PdGeS (space group Pca21) by GGA-PBEsol → bulk modulus B_0 128 GPa
MoTa2Nb4 (space group C2/m), pressurized to 9 GPa by r²SCAN → lattice parameter along the a axis 10.20 Å, unit cell dimension b 3.225 Å, c-axis lattice parameter 7.281 Å, volumetric mass density 11.64 g/cc, mean nearest-neighbour distance 2.742 Å, shortest bond length from Ta to its first coordination sphere 2.729 Å
Co3FeNi4 (space group Cm) by PET-OMat-S (machine-learned potential) → bulk modulus B_0 173 GPa
MgZrAu (space group P-62m), on the lattice of MgZrPd by GGA-PBEsol → mean nearest-neighbour distance 2.738 Å, average distance from the Au site to the atoms in its nearest-neighbour shell 2.781 Å
silicon tetrahydride (space group I-43m), -0.8% isotropic strain within the (111) plane by HSE06+D3 → calculated band gap E_g 8.2 eV
Hf4VCN4 (space group I4mm) by MACE-MPA-0 (machine-learned potential) → elastic constant C44 112.4 GPa, ν_VRH 0.281, aggregate compressional wave velocity V_P 6.105 km/s, transverse sound velocity v_t of the polycrystalline aggregate 3.372 km/s, Debye temperature Θ_D from the average sound velocity 497.5 K
Pd4Si (space group P4/nmm), +2.4% [100]/[001] shear strain by GGA-PBEsol → near-Fermi-level density of states (DOS, window half-width ≈ 0.2 eV) 0.393 states/eV per atom, E_strain 1.542 meV per atom, shear stress τ 1.376 GPa
MnFe5Al4 (space group P4/mmm) by LDA (remark: doubtful) → ΔE_f -0.3 eV atom⁻¹
C18H12Br4 (space group P-1), pressurized to 2 GPa by HSE06+D3(BJ) → calculated min. direct gap 1.842 eV
EuSrTi2O6 (space group I-42m) by MACE-MPA-0 (machine-learned potential) (remark: without LO-TO splitting) → highest-frequency Γ mode without LO–TO splitting 753 cm^-1
ordered Ba0.5Sr1.5Cd2Bi2S (space group Amm2) by vdW-DF-cx → near-Fermi-level density of states (DOS, window half-width ≈ 0.4 eV) 0.364 states/eV per atom
ordered Ca0.5Sr0.5O2 (space group C2/m), pressurized to 12 GPa by M11 → calculated min. direct gap 10.02 eV
LaPt2Ga2 (space group P4/nmm) by PET-OMAD-S (machine-learned potential) → polycrystalline shear modulus in the Voigt-Reuss-Hill approximation 18.33 GPa, Young's modulus (Voigt–Reuss–Hill average) 52.36 GPa, elastic constant C11 140.3 GPa, elastic constant C12 100.0 GPa, elastic constant C13 114.9 GPa, elastic constant C33 160.7 GPa
SrVF6 (space group Fm-3m) by GGA-PBEsol → near-Fermi-level density of states (DOS, window half-width ≈ 0.2 eV) 0.986 states/eV per atom, spin polarization P close to the Fermi level 100 %, largest local magnetic moment (spin contribution) 0.769 Bohr magnetons
Ta2NbMo5 (space group I4/mmm) by MS-PBEl → near-Fermi-level density of states (DOS, window half-width ≈ 0.2 eV) 0.523 states/eV per atom
AgAlGeO4 (space group I-4), ordering with I-4 symmetry, 33% of pairs unlike by MACE-MPA-0 (machine-learned potential) → ΔE_f -1.9 eV atom⁻¹